DFT results

Tl$_{2}$ErYS$_{4}$ (P2/m, #10) | r²SCAN+rVV10 | closest Er–S contact distance: 2.72 Å | closest Y–S contact distance: 2.74 Å | closest Tl–S contact distance: 3.20 Å
Sr2CuPtO6 (R-3) | r²SCAN | closest Pt–O contact distance: 1.98 Å | closest Cu–O contact distance: 2.01 Å | closest Sr–O contact distance: 2.48 Å
Y$_{3}$Ag$_{3}$SnSe$_{8}$ (R$\bar{3}$m, #166) | r²SCAN+rVV10 | closest Sn–Se contact distance: 2.74 Å | closest Y–Se contact distance: 2.83 Å | closest Ag–Se contact distance: 2.85 Å
La$_{2}$AuGe$_{3}$ (Imm2, #44) | r²SCAN | d$_{NN}$(Ge–Ge): 2.46 Å | closest Au–Ge contact distance: 2.50 Å | closest La–Ge contact distance: 3.26 Å
NiInSb (F$\bar{4}$3m, #216) | r²SCAN | closest Ni–In contact distance: 2.69 Å | closest Ni–Sb contact distance: 2.69 Å
Y$_{3}$Mg$_{2}$Cu$_{7}$ (R$\bar{3}$m, #166) | r²SCAN | d$_{NN}$(Cu–Cu): 2.54 Å | closest Mg–Cu contact distance: 2.64 Å | closest Y–Cu contact distance: 2.98 Å | closest Y–Mg contact distance: 3.07 Å
C$_{5}$H$_{6}$O$_{4}$ (P$\bar{1}$, #2) | r²SCAN+rVV10 | closest H–O contact distance: 1.01 Å | closest C–H contact distance: 1.08 Å | closest C–O contact distance: 1.23 Å | d$_{NN}$(C–C): 1.34 Å
Ca$_{3}$Pt$_{2}$Zn$_{2}$P$_{4}$ (P$\bar{3}$m1, #164) | r²SCAN | closest Pt–P contact distance: 2.33 Å | closest Zn–P contact distance: 2.43 Å | closest Ca–P contact distance: 2.94 Å | closest Ca–Pt contact distance: 3.13 Å
Y$_{4}$RhTe$_{2}$Se (P2/m, #10) | r²SCAN+rVV10 | closest Y–Rh contact distance: 2.76 Å | closest Y–Se contact distance: 2.90 Å | closest Y–Te contact distance: 3.07 Å
TaCrZn (R-3m) | r²SCAN | d$_{NN}$(Cr–Cr): 2.33 Å | d$_{NN}$(Zn–Zn): 2.44 Å | closest Cr–Zn contact distance: 2.55 Å | closest Ta–Cr contact distance: 2.81 Å
TaNiP (P21/m) | r²SCAN | closest Ni–P contact distance: 2.23 Å | closest Ta–P contact distance: 2.41 Å
Y$_{3}$ScIn (Cmcm, #63) | r²SCAN | closest Y–Sc contact distance: 3.33 Å | closest Y–In contact distance: 3.35 Å
Na2Th(PO4)2 (C2/c) | r²SCAN | closest P–O contact distance: 1.53 Å | closest Th–O contact distance: 2.33 Å | closest Na–O contact distance: 2.35 Å
MgAgAu$_{4}$ (C2/m, #12) | r²SCAN | d$_{NN}$(Au–Au): 2.87 Å | closest Ag–Au contact distance: 2.89 Å | closest Mg–Au contact distance: 2.89 Å
Rb$_{2}$CuCl$_{2}$F$_{2}$ (Immm, #71) | r²SCAN | closest Cu–F contact distance: 2.02 Å | closest Cu–Cl contact distance: 2.26 Å | closest Rb–F contact distance: 2.75 Å
NiRu$_{2}$Al$_{3}$ (Cmmm, #65) | r²SCAN | closest Ru–Al contact distance: 2.50 Å | closest Ni–Al contact distance: 2.55 Å
Na$_{2}$AcScTe$_{4}$ (P2/m, #10) | r²SCAN+rVV10 | closest Sc–Te contact distance: 2.99 Å | closest Na–Te contact distance: 3.14 Å | closest Ac–Te contact distance: 3.27 Å
C$_{22}$H$_{20}$Ag$_{2}$F$_{6}$N$_{4}$O$_{6}$S$_{2}$ (P$\bar{1}$, #2) | r²SCAN+rVV10 | closest C–H contact distance: 1.08 Å | closest C–N contact distance: 1.16 Å | closest C–F contact distance: 1.33 Å | d$_{NN}$(C–C): 1.38 Å | closest O–S contact distance: 1.44 Å | closest Ag–N contact distance: 2.19 Å
Hf5CrSb2 (I4/mcm) | r²SCAN | d$_{NN}$(Cr–Cr): 2.77 Å | d$_{NN}$(Hf–Hf): 2.77 Å | closest Hf–Cr contact distance: 2.79 Å | closest Hf–Sb contact distance: 2.88 Å
FeAuZn (P4/nmm) | r²SCAN | d$_{NN}$(Fe–Fe): 2.45 Å | closest Fe–Zn contact distance: 2.61 Å | closest Au–Zn contact distance: 2.66 Å
SrAgBiSe$_{3}$ (P2$_{1}$/m, #11) | r²SCAN+rVV10 | closest Ag–Se contact distance: 2.72 Å | closest Bi–Se contact distance: 2.89 Å | closest Sr–Se contact distance: 3.16 Å
Ag$_{2}$ScZr$_{2}$S$_{6}$ (P$\bar{3}$1m, #162) | r²SCAN | closest Sc–S contact distance: 2.58 Å | closest Zr–S contact distance: 2.59 Å | closest Ag–S contact distance: 2.76 Å
Na$_{2}$MnZr$_{2}$Se$_{6}$ (C2/m, #12) | r²SCAN+rVV10 | closest Zr–Se contact distance: 2.69 Å | closest Mn–Se contact distance: 2.72 Å | closest Na–Se contact distance: 2.94 Å
Rb$_{2}$LiGa$_{3}$F$_{12}$ (R$\bar{3}$m, #166) | r²SCAN | closest Ga–F contact distance: 1.82 Å | closest Li–F contact distance: 2.01 Å | closest Rb–F contact distance: 2.97 Å